r2SCAN run on TaIr4Ge (I4/mmm, no. 139) finished: volume = 14.7 Å³/atom
r2SCAN run on K3LaIr6O19 (R3, no. 146) finished: volume = 14.2 Å³/atom
r2SCAN+rVV10 run on AlSbO4 (P2_12_12, no. 18), (032) surface finished: surface energy = 1.86 J/m2
r2SCAN run on Ti2AgC (P2_1/m, no. 11) finished: net magnetic moment = 0.00 μB/atom
r2SCAN+rVV10 run on Pa2GeO6 (P2_1/m, no. 11), (001) surface finished: surface energy = 0.36 J/m2
r2SCAN+rVV10 run on Na18LiSr2Mg19RhBi19 (P1, no. 1) finished: shear modulus = 16 GPa, Young's modulus = 39 GPa
r2SCAN run on Pd2AsP2Se (P2_12_12, no. 18), (010) surface finished: adsorption energy of whole H2S in r2SCAN = -0.19 eV
r2SCAN, at 0 K, by one route run on Ca3MoO6 (R3, no. 146) finished: spontaneous polarisation = 53.1 μC/cm²
r2SCAN run on ReTcO (P63mc) finished: net magnetic moment = 0.00 μB/atom
r2SCAN+U run on YBi11W4Te4O42 (P1, no. 1) finished: density = 8.67 g/cm³
r2SCAN run on FeCo2Pd3 (P4/mmm, no. 123), (109) surface finished: work function = 4.97 eV
HSE06 run on Mg2NiHg (Fm-3m, no. 225) finished: density = 7.54 g/cm³, energy above competing phases = 87 meV/atom